| Formula | Space group | System | Method | Remark | HSE06 exfoliation energy per unit area with many-body dispersion (MBD-FI) [meV/Å²] |
|---|---|---|---|---|---|
| NaLiMo2O2Br2F8 | P-1 | scheme: MBD-FI, parts: layers | HSE06+MBD-FI | unreliable with an alkali metal | 8.0 |